Simulation summary

Bi at the fcc Al Σ7 (321)[-111] symmetric tilt GB (on an Al site at a distance of 0.8 Å from the grain boundary plane, 1 solute atom per 1.19 nm² of boundary) was studied in DFT-r2SCAN (remark: this method missed its lab check), where its E_seg vs. substitutional solute in bulk Al (E_seg < 0: segregation favored) equals -1.14 eV.